Computed values

With r2SCAN+rVV10, we obtain for the etch step (*O)SiF3 + HF(g) + HF(g) → *OH + HF(g) + SiF4(g) (HF breaking the last Si-O back bond, with a second HF as the proton's relay; once the site has reacted with 2 HF) on amorphous SiO2 with 1.4 free OH per nm² (at the Si that starts bonded to F at 1.56, F at 1.57, F at 1.58 and O at 1.59 Å, whose 1.59 Å bond breaks, 1.45 nm² cell) (remark: this method missed its lab check on barriers; a higher saddle may lie on the way; one patch of a glass that a learned potential made; one site of one small amorphous model; the surface is metastable, as it has a lower form) an activation energy from the adsorbed state of 0.97 eV, a transition state energy E$_{TS}$ referenced to the free reactants of -0.28 eV, an E(TS) − E(adsorbed products) of 0.68 eV and an overall activation energy (maximum energy rise from any state to any later state, desorption included) of 1.30 eV.